First-principles data

1. Ag2 Au3 Ni3 (#42): r2SCAN+SOC (remark: doubtful) density of states within about 0.4 eV of the Fermi energy 0.795 states/eV per atom, largest single-site spin moment (m_max) 0.557 Bohr magnetons